Calculated properties

crystal & case & functional & remark & result \\
\hline
*SiCl$_{2}$ → *SiCl + *Cl on Mo$_{3}$Si(110) (Si-terminated) & - & rev-vdW-DF2 & this method missed its lab check & activation energy (E$_{a}$) relative to the adsorbed reactant state 0.42 eV; energy of the activated complex relative to the reactant in the gas phase -1.96 eV \\
*SiF$_{3}$I → *SiF$_{3}$ + *I on NbSi$_{2}$(10$\bar{1}$2) (Si-terminated) & - & RPBE//rev-vdW-DF2 & the reactant is unbound in this method, so this means little & activation energy (E$_{a}$) relative to the adsorbed reactant state 0.22 eV \\
the reaction Al(iPr-amd)Cl* → AlCl* + iPr-amd* on Al/Ni-terminated NiAl(110) & iPr-amd: N,N'-diisopropylacetamidinate & r²SCAN+rVV10//rev-vdW-DF2 & the same calculation in rev-vdW-DF2 missed its lab check; the saddle has no imaginary mode on a rigid slab; DFT didn't follow the whole path & activation energy (E$_{a}$) relative to the adsorbed reactant state 0.96 eV \\
Ir(CH$_{2}$CCH$_{2}$)(ads) → Ir(ads) + CH$_{2}$CCH$_{2}$(ads) on Ir(211) & - & r²SCAN+rVV10//rev-vdW-DF2 & the same calculation in rev-vdW-DF2 missed its lab check & activation energy (E$_{a}$) relative to the adsorbed reactant state 0.91 eV \\